{"compound": "ErH3", "space_group": "P-3c1", "system": "neutral V_H center (9-fold site), Er-rich limit, 24-atom supercell", "method": "MACE-MPA-0 (machine-learned potential)", "defect formation energy [eV]": 0.07}
{"compound": "Ta2ReS5Se", "space_group": "Cm", "system": "neutral S_Se center, supercell size: 36 atoms, reference: pure elements", "method": "rVV10", "defect formation energy [eV]": -0.61}
{"compound": "Ca5MgS6", "space_group": "C2/m", "system": "neutral Ca vacancy (site 1 of 3), 36-atom cell, from the pure elements", "method": "r2SCAN", "defect formation energy [eV]": 7.91}
{"compound": "Au8AgIn2", "space_group": "Immm", "system": "neutral V_Au center (12-fold site), supercell size: 33 atoms, reference: pure elements", "method": "PBEsol", "defect formation energy [eV]": 0.52}
{"compound": "OsCl4", "space_group": "Cmmm", "system": "neutral V_Cl center (2-fold site), Os-rich limit, 30-atom supercell", "method": "r2SCAN+D3(BJ)-ATM", "defect formation energy [eV]": 2.29}
{"compound": "HfZr6N7", "space_group": "C2/m", "system": "neutral V_N center (site 2 of 4), supercell size: 28 atoms, reference: pure elements", "method": "HSE06", "remark": "doubtful: it includes the strain energy of another functional's geometry", "defect formation energy [eV]": 3.29}
{"compound": "TcSi", "space_group": "P213", "system": "neutral Si_Tc center, Tc-rich limit, 32-atom supercell", "method": "PBEsol", "defect formation energy [eV]": 2.66}
{"compound": "InGa6P2As5", "space_group": "Imm2", "system": "neutral P_As center (site 1 of 5), supercell size: 28 atoms, reference: pure elements", "method": "HSE06", "remark": "doubtful: it includes the strain energy of another functional's geometry", "defect formation energy [eV]": -0.08}
{"compound": "Ca2NI", "space_group": "P63/mmc", "system": "neutral V_I center, supercell size: 32 atoms, reference: pure elements", "method": "PBEsol", "defect formation energy [eV]": 3.25}
{"compound": "YRhPtSi2", "space_group": "I-4m2", "system": "neutral Rh-on-Pt antisite, 25-atom cell, from the pure elements", "method": "r2SCAN+D3(BJ)", "defect formation energy [eV]": -0.23}
{"compound": "Pb4SnS4Se", "space_group": "C2/m", "system": "neutral Pb vacancy (next to 6 S), 30-atom cell, from the pure elements", "method": "HSE06", "remark": "doubtful: it includes the strain energy of another functional's geometry", "defect formation energy [eV]": 1.93}
{"compound": "Hf2AgZn2", "space_group": "P4/mbm", "system": "neutral V_Hf center, supercell size: 30 atoms, reference: pure elements", "method": "PBEsol", "defect formation energy [eV]": 2.91}
{"compound": "HgSnS", "space_group": "P-1", "system": "neutral S_i center, supercell size: 36 atoms, reference: pure elements", "method": "r2SCAN", "remark": "doubtful: it includes the strain energy of another functional's geometry", "defect formation energy [eV]": 0.26}
{"compound": "MgSn3", "space_group": "I4/mmm", "system": "neutral V_Mg center, Mg-rich limit, 32-atom supercell", "method": "AM05", "remark": "doubtful: it includes the strain energy of another functional's geometry", "defect formation energy [eV]": 0.63}
{"compound": "Y2Pt4Al3Ge", "space_group": "P-4m2", "system": "neutral Ge_i center, supercell size: 30 atoms, reference: pure elements", "method": "MS1", "remark": "doubtful: it includes the strain energy of another functional's geometry", "defect formation energy [eV]": 2.40}
{"compound": "HfTiPtS6", "space_group": "P3m1", "system": "neutral Pt_i center, supercell size: 36 atoms, reference: pure elements", "method": "LDA", "remark": "doubtful: it includes the strain energy of another functional's geometry", "defect formation energy [eV]": 0.00}
{"compound": "KBaCoH6", "space_group": "F-43m", "system": "neutral H vacancy, 36-atom cell, from the pure elements", "method": "r2SCAN+rVV10", "defect formation energy [eV]": 1.26}
{"compound": "RbKAuP", "space_group": "Amm2", "system": "neutral K_Au center, supercell size: 32 atoms, reference: pure elements", "method": "PBEsol", "defect formation energy [eV]": 1.82}
{"compound": "Pb6S4SeTe", "space_group": "Cm", "system": "neutral V_Pb center (next to 3 S and 2 Te), supercell size: 36 atoms, reference: pure elements", "method": "rVV10", "defect formation energy [eV]": 2.08}
{"compound": "La2Zn3MnGe4", "space_group": "P-4m2", "system": "neutral H_i center, supercell size: 30 atoms, reference: pure elements", "method": "r2SCAN+rVV10", "remark": "doubtful: it includes the strain energy of another functional's geometry", "defect formation energy [eV]": 0.41}
{"compound": "Zr3PdZn8", "space_group": "Cm", "system": "neutral V_Zn center (site 1 of 4), supercell size: 36 atoms, reference: pure elements", "method": "r2SCAN+SOC", "remark": "doubtful: it includes the strain energy of another functional's geometry", "defect formation energy [eV]": 0.97}
{"compound": "YRuIn3", "space_group": "Pm-3m", "system": "neutral Ru_In center (14-fold site), supercell size: 30 atoms, reference: pure elements", "method": "r2SCAN", "remark": "doubtful", "defect formation energy [eV]": 1.56}
{"compound": "Y8BTe4S3", "space_group": "R-3m", "system": "neutral V_Te center (site 1 of 2), supercell size: 32 atoms, reference: pure elements", "method": "PET-OMAD-S (machine-learned potential)", "defect formation energy [eV]": 3.49}
{"compound": "YSc7", "space_group": "Fm-3m", "system": "neutral V_Sc center (next to 10 Sc and 2 Y), Y-rich limit, 32-atom supercell", "method": "LDA", "remark": "doubtful: it includes the strain energy of another functional's geometry", "defect formation energy [eV]": 2.10}
{"compound": "Na2LiCoH6", "space_group": "P-3m1", "system": "neutral O_i center, supercell size: 60 atoms, reference: pure elements", "method": "HSE06", "defect formation energy [eV]": -2.63}
{"compound": "HfTiAsP", "space_group": "P63mc", "system": "neutral V_Ti center, supercell size: 32 atoms, reference: pure elements", "method": "MACE-MPA-0 (machine-learned potential)", "defect formation energy [eV]": 2.56}
{"compound": "Au6AgIn3", "space_group": "P21/m", "system": "neutral Ag-on-In antisite (next to 7 Au and 1 In), 40-atom cell, from the pure elements", "method": "r2SCAN", "defect formation energy [eV]": 0.77}
{"compound": "Ta2W3C5", "space_group": "Amm2", "system": "neutral V_W center (site 2 of 2), supercell size: 30 atoms, reference: pure elements", "method": "PET-OMat-S (machine-learned potential)", "defect formation energy [eV]": 5.87}
{"compound": "HPbOI", "space_group": "C2/m", "system": "neutral V_I center, supercell size: 32 atoms, reference: pure elements", "method": "PET-MAD-S 1.6 (machine-learned potential)", "remark": "doubtful: it includes the strain energy of another functional's geometry", "defect formation energy [eV]": 2.35}
{"compound": "WTi5C4Si2", "space_group": "P3m1", "system": "neutral Si vacancy (next to 3 Ti and 3 W), 48-atom cell, from the pure elements", "method": "PBEsol", "remark": "doubtful", "defect formation energy [eV]": 2.12}
{"compound": "Sc2Rh6B", "space_group": "Fm-3m", "system": "neutral Sc vacancy, 36-atom cell, from the pure elements", "method": "MACE-MPA-0 (machine-learned potential)", "defect formation energy [eV]": 5.44}
{"compound": "CdHg5Se2Te4", "space_group": "Cm", "system": "neutral Te-on-Hg antisite (site 3 of 5), 36-atom cell, from the pure elements", "method": "PBEsol", "defect formation energy [eV]": 1.56}